Computed values

According to ωB97X-D3(BJ), gaseous ZnEt(NEtMe)⁺ (doublet, cation of: ethyl(ethylmethylamido)zinc) has a Hirshfeld charge on the Zn atom of 0.60 e, a Hirshfeld charge on the ethyl ligand of -0.07 e, a Hirshfeld charge on the ethylmethylamido ligand of 0.47 e, a Hirshfeld spin population on the Zn atom of 0.04, a Hirshfeld spin population on the ethyl ligand of -0.01 and a Hirshfeld spin population on the ethylmethylamido ligand of 0.96. According to PBE0-D3(BJ), gaseous GeH3(iPr) has a dipole moment of 0.90 D, a HOMO energy of -7.90 eV, a theoretical HOMO-LUMO gap of 7.67 eV, a zero-point energy of 305.8 kJ/mol, a standard entropy at 298 K of 339 J/(mol K) and a harmonic wavenumber of the strongest infrared band of 2128 cm-1.